Calculated properties

MgSc₂S₄ (magnesium scandium sulfide) in Fd3̄m
functional: r2SCAN meta-GGA
largest eigenvalue of κ_lat (r2SCAN, phonon BTE, T = 300 K): 10.37 W m⁻¹ K⁻¹
increase in κL from natural abundance to isotopically pure at 300 K in r2SCAN: 0.61 %

orthorhombic Ru₂Ge₃
functional: r2SCAN meta-GGA
largest eigenvalue of κ_lat (r2SCAN, phonon BTE, T = 300 K): 3.18 W m⁻¹ K⁻¹

zincblende MgTe
functional: r2SCAN meta-GGA
largest eigenvalue of κ_lat (r2SCAN, phonon BTE, T = 300 K): 18.13 W m⁻¹ K⁻¹
increase in κL from natural abundance to isotopically pure at 300 K in r2SCAN: 6.1 %

Y₃InTe₂ (yttrium indium telluride) in C2/m, temperature: 300
functional: r²SCAN+rVV10
remark: without scattering by electrons; metallic, and in good metals electrons carry most of the heat; the lattice part leaves out scattering by electrons, so may be too high
largest eigenvalue of κ_lat (r2SCAN, phonon BTE, T = 300 K): 12.65 W m⁻¹ K⁻¹
isotope-pure κph at T = 300 K, averaged over directions (BTE, r2SCAN): 11.64 W m⁻¹ K⁻¹
lattice thermal conductivity κa at 300 K from r2SCAN BTE calculations: 12.21 W m⁻¹ K⁻¹
lattice contribution to the thermal conductivity along b at 300 K (Boltzmann transport, r2SCAN meta-GGA): 9.93 W m⁻¹ K⁻¹
lattice thermal conductivity along the c axis at 300 K (BTE, r2SCAN): 12.40 W m⁻¹ K⁻¹

MgCdSe₂ (magnesium cadmium selenide) in P4̄m2
functional: r2SCAN meta-GGA
largest eigenvalue of κ_lat (r2SCAN, phonon BTE, T = 300 K): 8.09 W m⁻¹ K⁻¹

MgBe₂Se₃ (magnesium beryllium selenide) in Cc
functional: r²SCAN+rVV10
largest eigenvalue of κ_lat (r2SCAN, phonon BTE, T = 300 K): 20.25 W m⁻¹ K⁻¹

LiAgAl₂Se₄ (lithium silver aluminum selenide) in I4̄
functional: r2SCAN meta-GGA
largest eigenvalue of κ_lat (r2SCAN, phonon BTE, T = 300 K): 2.48 W m⁻¹ K⁻¹

La₃NTe₃ in Pnma
functional: r2SCAN meta-GGA
largest eigenvalue of κ_lat (r2SCAN, phonon BTE, T = 300 K): 1.66 W m⁻¹ K⁻¹

Bi₄In₂S₉ (bismuth indium sulfide) in P3̄c1
functional: r²SCAN+rVV10
largest eigenvalue of κ_lat (r2SCAN, phonon BTE, T = 300 K): 1.44 W m⁻¹ K⁻¹

Mg₂CdSe₃ (magnesium cadmium selenide) in Cc
functional: r²SCAN+rVV10
largest eigenvalue of κ_lat (r2SCAN, phonon BTE, T = 300 K): 5.75 W m⁻¹ K⁻¹

ZnBa₂TeO₆ in C2/m, temperature: 300
functional: r2SCAN meta-GGA
largest eigenvalue of κ_lat (r2SCAN, phonon BTE, T = 300 K): 1.42 W m⁻¹ K⁻¹
isotope-pure κph at T = 300 K, averaged over directions (BTE, r2SCAN): 1.30 W m⁻¹ K⁻¹
proportion of heat-carrying phonon scattering due to four-phonon interactions in an r2SCAN BTE calculation at 300 K: 25.7 %
phonon mean free path at 50% cumulative lattice thermal conductivity at 300 K (BTE, r2SCAN): 5.5 nm
lattice thermal conductivity κa at 300 K from r2SCAN BTE calculations: 1.31 W m⁻¹ K⁻¹
lattice contribution to the thermal conductivity along b at 300 K (Boltzmann transport, r2SCAN meta-GGA): 1.42 W m⁻¹ K⁻¹

As2OS2 in P-1
functional: r²SCAN+rVV10
largest eigenvalue of κ_lat (r2SCAN, phonon BTE, T = 300 K): 3.13 W m⁻¹ K⁻¹